DFT results

At the r²SCAN+rVV10 with HSE06 band edges level, Im-3m Mo(100) on P21/c La2SiO5(010) (remark: this method failed a lab check: a barrier's change between two metals on one substrate) shows an electron barrier of 2.03 eV and a hole barrier of 4.22 eV.